DFT results

Compound, Case, Functional, Remark, Result
uncovered (110) face of copper, "surface Cu atom (bonded to 7 Cu, and to C of the adsorbate; 0.1 Å above the adsorbate-free surface's top heavy atom) beside the adsorbed product of the step AlMe3 → AlMe2* + Me*, coverage 0.93 per nm²", RPBE ΔSCF on r²SCAN+rVV10 geometries, "its lab check passed, but had no case like this; the product may have lower forms", "core-level Cu 2p3/2 binding energy (from the Fermi level, calibrated to one measured line) 932.54 eV; core-level Cu 2p3/2 binding-energy shift (relative to the substrate's own line) -0.27 eV"
pristine Cu2O(111), "surface Cu atom (bonded to O, and to C of the adsorbate; 0.5 Å below the adsorbate-free surface's top heavy atom) beside intact adsorbed hexafluoroacetylacetone (enol), coverage 0.81 per nm²", PBEsol ΔSCF on r²SCAN+rVV10 geometries, "its lab check passed, but had no case like this; another termination may be more stable; the surface is metastable, as it has a lower form; includes a rearrangement of the slab; its calibration, in a metal, may not carry over; at best metastable, as a reacted form is lower; less sure for a transition metal in a compound", "core-level Cu 2p3/2 binding energy (from the vacuum level of the adsorbate-free surface, calibrated to one measured line) 937.82 eV"
"Si(100)-(2×1), with one H on each dimer atom", "Cu atom (in C5HCuF6O2; bonded to 2 O, and to 3 Si of the surface) of the adsorbed product of the step Si-H* + Cu(hfac)2 → Si-Cu(hfac)* + Hhfac, coverage 0.85 per nm²", r²SCAN ΔSCF on r²SCAN+rVV10 geometries, "its lab check passed, but had no case like this; its calibration, in a metal, may not carry over; the product may have lower forms; less sure for a transition metal in a compound", "core-level Cu 2p3/2 binding energy (from the vacuum level of the adsorbate-free surface, calibrated to one measured line) 937.58 eV"
α-cristobalite SiO2(101) with 4.9 single silanols per nm², "Cu atom (in C5H12CuNO; bonded to O and N, and to 2 O of the surface) of the adsorbed product of the step O-H* + Cu(dmap)2 → O-Cu(dmap)* + Hdmap (dmap = 1-dimethylamino-2-propoxo), coverage 0.61 per nm²", HSE06 ΔSCF on r²SCAN+rVV10 geometries, "its lab check passed, but had no case like this; its calibration, in a metal, may not carry over; the product may have lower forms; about the mean of a spin-split line; less sure for a transition metal in a compound", "core-level Cu 2p3/2 binding energy (from the vacuum level of the adsorbate-free surface, calibrated to one measured line) 940.32 eV"